SnGeO$_{4}$ (Cmmm), uniaxial strain ε = +1% along [001] by PBE => calculated band gap 0.6 eV